DFT results

Q: What does DFT-r2SCAN give for NaGeAs [R3m, rhombohedral] (temperature: 900, doping: 20)?
A: The two-signed Seebeck coefficient at 900 K is 277 μV/K.